DFT results

Formula  Space group  System  Method  Volume per atom [Å3/atom]
AlTaN2O  C2/m  +2.4% biaxial strain in the (001) plane  SevenNet-l3i5 (machine-learned potential)  12.5
monoclinic Nb-Ti-Re compound Nb2TiRe  P2/m  -  DFT-PBEsol  16.2
Ca3In  Fm-3m  -  DFT-r2SCAN  32.6
orthorhombic Mn-Co-Pd-Ni compound MnCoPdNi  Pmm2  (001) biaxial strain, ε = -2%  MACE-MPA-0 (machine-learned potential)  12.6
Ti4CN  I-4m2  +0.5% biaxial strain in the (001) plane  GFN1-xTB (tight binding)  12.5
rhombohedral Sb16Te3  R-3m  (0001) biaxial strain, ε = +2%  PBE+D3(BJ)  30.7
orthorhombic BaSrTiSnO6  Pmmm  (100) biaxial strain, ε = +2.4%  PET-MAD-S 1.6 (machine-learned potential)  13.5
trigonal gallium aluminum nitride (Ga5AlN6)  P3m1  (0001) biaxial strain, ε = -0.5%  PET-OMat-S+D3(BJ) (machine-learned potential)  11.2
orthorhombic iron nickel boride (Fe3NiB4)  Pmn2_1  (100) biaxial strain, ε = +1.5%  SevenNet-0 (machine-learned potential)  8.0
hexagonal tungsten manganese silicide (W2Mn3Si)  P6_3/mmc  spin-restricted  AM05  12.0
tetragonal sodium tantalum niobium oxide (Na2TaNbO6)  P4/mmm  (001) biaxial strain, ε = -3%  DFT-PBE  11.9
rhombohedral barium lead hydride (BaPbH6)  R-3m  under an applied pressure of 4 GPa  WC  11.9